First-principles data

Pb2ZrTiO6 (P4mm), neutral O vacancy (next to 1 Ti), 30-atom cell | GGA-PBEsol | total magnetization of the cell 0.092 Bohr magnetons | maximum atom-resolved spin moment 0.021 Bohr magnetons
hexagonal ordered WS$_{1.5}$Se$_{0.5}$ (P-6m2), Cl$_{Se}$ center, with 25% chlorine | r2SCAN+rVV10 (remark: doubtful) | total magnetization of the cell 0.188 Bohr magnetons | maximum atom-resolved spin moment 0.154 Bohr magnetons
hexagonal ordered Ge$_{1.5}$Si$_{1.5}$N$_{4}$ (P-6), V$_{N}^{0}$ center (next to 2 Ge and 1 Si), supercell size: 28 atoms | GGA-PBE (remark: doubtful) | total magnetization of the cell 0.333 Bohr magnetons | maximum atom-resolved spin moment 0.050 Bohr magnetons
β-Si3N4 (P63/m), C substituting for N (site 2 of 2), 1 in 16 | PBE+D3(BJ) | total magnetization of the cell 1 Bohr magnetons | maximum atom-resolved spin moment 0.230 Bohr magnetons
monoclinic Sr$_{4}$AlTaO$_{8}$ (C2/m), N$_{O}$ center (next to 1 Ta), with 6.25% nitrogen | r²SCAN | total magnetization of the cell 1 Bohr magnetons | maximum atom-resolved spin moment 0.618 Bohr magnetons
Sc2CSe (R3m), neutral Sc vacancy (3-fold site), 28-atom cell | GGA-PBE (remark: doubtful: the moment doesn't fit the electron count, so bands are partly filled on this k-mesh) | total magnetization of the cell 0.735 Bohr magnetons | maximum atom-resolved spin moment 0.061 Bohr magnetons
tetragonal HfTiSi$_{2}$O$_{8}$ (I-4m2), V$_{Si}^{0}$ center (site 1 of 2), supercell size: 36 atoms | vdW-DF-cx | total magnetization of the cell 4 Bohr magnetons | maximum atom-resolved spin moment 1.238 Bohr magnetons
rhombohedral ZnSiO$_{3}$ (R32), Fe$_{Si}$ center, 1 in every 8 substituted | GGA-PBEsol | total magnetization of the cell 1.999 Bohr magnetons | maximum atom-resolved spin moment 1.709 Bohr magnetons
Al4SnO8 (C2/m), neutral Al vacancy (4-fold site), 39-atom cell | r2SCAN+D3(BJ) | total magnetization of the cell 3 Bohr magnetons | maximum atom-resolved spin moment 0.579 Bohr magnetons
monoclinic ordered Ge$_{0.5}$Si$_{2.5}$N$_{4}$ (Pm), C$_{N}$ center (site 7 of 8), 1 in every 16 substituted | GGA-PBEsol | total magnetization of the cell 0.999 Bohr magnetons | maximum atom-resolved spin moment 0.341 Bohr magnetons
tetragonal Ba$_{2}$SrTi$_{3}$O$_{9}$ (P4mm), V$_{Ti}^{0}$ center (site 3 of 3), supercell size: 30 atoms | GGA-PBEsol (remark: doubtful: the moment doesn't fit the electron count, so bands are partly filled on this k-mesh) | total magnetization of the cell 3.729 Bohr magnetons | maximum atom-resolved spin moment 0.441 Bohr magnetons
K2Pb2Si2O7 (P-3), P substituting for O (2-fold site), 1 in 14 | rSCAN (remark: doubtful) | total magnetization of the cell 0.500 Bohr magnetons | maximum atom-resolved spin moment 0.171 Bohr magnetons
rhombohedral Hf$_{2}$CoAuSn$_{2}$ (R3m), V$_{Hf}^{0}$ center (10-fold site), supercell size: 24 atoms | GGA-PBE (remark: doubtful: the moment doesn't fit the electron count, so bands are partly filled on this k-mesh) | total magnetization of the cell 1.259 Bohr magnetons | maximum atom-resolved spin moment 0.392 Bohr magnetons
cubic ordered Al$_{0.25}$In$_{0.75}$P (P-43m), P$_{i}^{0}$ center, supercell size: 32 atoms | RPBE | total magnetization of the cell 1 Bohr magnetons | maximum atom-resolved spin moment 0.484 Bohr magnetons
tetragonal In$_{2}$AlSbAs$_{2}$ (I-4m2), V$_{Al}^{0}$ center, -3% biaxial strain in the (001) plane of the ordered structure, 30-atom supercell | HSE | total magnetization of the cell 1 Bohr magnetons | maximum atom-resolved spin moment 0.078 Bohr magnetons
rhombohedral Mg$_{2}$TiSiO$_{6}$ (R3), V$_{Mg}^{0}$ center (site 2 of 2), supercell size: 40 atoms | r²SCAN | total magnetization of the cell 2 Bohr magnetons | maximum atom-resolved spin moment 0.216 Bohr magnetons
corundum-type Ga$_{2}$O$_{3}$, N$_{O}$ center, with 4.17% nitrogen | GGA-PBEsol | total magnetization of the cell 1 Bohr magnetons | maximum atom-resolved spin moment 0.532 Bohr magnetons
VPtSe2Te2 (Pm), As substituting for Se (next to 2 Pt and 1 V), 1 in 8 | HSE | total magnetization of the cell 4.377 Bohr magnetons | maximum atom-resolved spin moment 1.480 Bohr magnetons
tetragonal LiBr (I4/mmm), V$_{Br}^{0}$ center, 32-atom supercell at +2% (001) epitaxial strain | DFT-LDA | total magnetization of the cell 1 Bohr magnetons | maximum atom-resolved spin moment 0.143 Bohr magnetons
trigonal In$_{3}$GaSe$_{3}$S (P3m1), Cd$_{In}$ center (site 1 of 3), at a (0001) biaxial strain of +3% (ordered structure's axes), site fraction 1/12 | PBE+D3 (remark: doubtful) | total magnetization of the cell 0.000 Bohr magnetons | maximum atom-resolved spin moment 0.000 Bohr magnetons
trigonal SnGeSi (P3m1), Al$_{Ge}$ center (next to 3 Ge and 1 Si), 1 in every 12 substituted | B3LYP (remark: doubtful) | total magnetization of the cell 0.000 Bohr magnetons | maximum atom-resolved spin moment 0.000 Bohr magnetons
double perovskite Cs2AgInF6 (Fm-3m), O substituting for F, 16.7% O | vdW-DF2 | total magnetization of the cell 0.999 Bohr magnetons | maximum atom-resolved spin moment 0.482 Bohr magnetons
tetragonal HfSnO$_{4}$ (I4$_{1}$md), N$_{O}$ center (next to 2 Hf and 1 Sn), with 12.5% nitrogen | AM05 | total magnetization of the cell 1 Bohr magnetons | maximum atom-resolved spin moment 0.823 Bohr magnetons
trigonal In$_{2}$AlAs$_{3}$ (P3m1), V$_{As}^{0}$ center (next to 4 In), supercell size: 24 atoms | PBE0 (remark: doubtful) | total magnetization of the cell 0.500 Bohr magnetons | maximum atom-resolved spin moment 0.052 Bohr magnetons
tetragonal ordered Mg$_{0.5}$Zn$_{0.5}$Cl$_{2}$ (P-4m2), Al$_{Mg}$ center, 1 in every 4 substituted | r2SCAN+D3(BJ) | total magnetization of the cell 0.999 Bohr magnetons | maximum atom-resolved spin moment 0.273 Bohr magnetons
tetragonal LiBeAs (P4/nmm), V$_{As}^{0}$ center, supercell size: 48 atoms | DFT-LDA (remark: doubtful) | total magnetization of the cell 0.002 Bohr magnetons | maximum atom-resolved spin moment 0.000 Bohr magnetons
monoclinic Cu$_{2}$InAlO$_{4}$ (C2/m), Pd$_{Cu}$ center, with 25% palladium | r2SCAN+rVV10 | total magnetization of the cell 1 Bohr magnetons | maximum atom-resolved spin moment 0.466 Bohr magnetons
orthorhombic ordered W$_{0.75}$Mo$_{0.25}$Se$_{2}$ (Imm2), In$_{W}$ center (site 2 of 2), 1 in every 6 substituted | GGA-PBE (remark: doubtful) | total magnetization of the cell 0.000 Bohr magnetons | maximum atom-resolved spin moment 0.000 Bohr magnetons
hexagonal ScAlCO (P6$_{3}$mc), Sc$_{i}^{0}$ center, supercell size: 32 atoms | r²SCAN (remark: doubtful: the moment doesn't fit the electron count, so bands are partly filled on this k-mesh) | total magnetization of the cell 1.172 Bohr magnetons | maximum atom-resolved spin moment 0.430 Bohr magnetons
TiNbRu2 (Fm-3m), Fe substituting for Ru, 1 in 16 | DFT-LDA | total magnetization of the cell 2.27 Bohr magnetons | maximum atom-resolved spin moment 1.741 Bohr magnetons
monoclinic GeSi$_{2}$N$_{4}$ (Pm), V$_{N}^{0}$ center (site 5 of 8), supercell size: 28 atoms | DFT-LDA (remark: doubtful) | total magnetization of the cell 0.240 Bohr magnetons | maximum atom-resolved spin moment 0.086 Bohr magnetons
monoclinic In$_{6}$AlP$_{3}$Sb$_{4}$ (Cm), Si$_{In}$ center (site 4 of 6), 1 in every 18 substituted | GGA-PBEsol (remark: doubtful) | total magnetization of the cell 0.100 Bohr magnetons | maximum atom-resolved spin moment 0.007 Bohr magnetons